{"formula": "gaseous VO(OMe)2⁺", "case": "singlet, cation of: dimethoxooxovanadium", "xc": "ωB97X-D3(BJ)", "minimum center–ligand bond length r(V–O) [Å]": 1.533, "longest center-to-ligand V–O distance [Å]": 1.692, "O-V-O bond angle (min.) [°]": 111, "widest angle at vanadium between two V–O bonds [°]": 114}
{"formula": "gaseous VO2(OH)", "case": "name: hydroxodioxovanadium", "xc": "ωB97X-D3(BJ)", "minimum center–ligand bond length r(V–O) [Å]": 1.574, "longest center-to-ligand V–O distance [Å]": 1.791, "O-V-O bond angle (min.) [°]": 113, "widest angle at vanadium between two V–O bonds [°]": 121}
{"formula": "gaseous VO(OEt)3", "xc": "PBE0-D3(BJ)", "d_min(V-O), central atom to ligand [Å]": 1.565, "d_max(V-O), center to ligand [Å]": 1.756, "q(V) of the central atom, IAO [e]": 1.49, "Q_Bader of the central V [e]": 2.28}
{"formula": "gaseous VO2(OH)⁻", "case": "doublet, anion of: hydroxodioxovanadium", "xc": "ωB97X-D3(BJ)", "minimum center–ligand bond length r(V–O) [Å]": 1.637, "longest center-to-ligand V–O distance [Å]": 1.875, "O-V-O bond angle (min.) [°]": 119, "widest angle at vanadium between two V–O bonds [°]": 121}